Computed values

Formula, Case, Theory, Remark, Electron effective mass [electron masses]
Zr3TeSeS4, ultrathin sheet, r²SCAN, doubtful, 0.49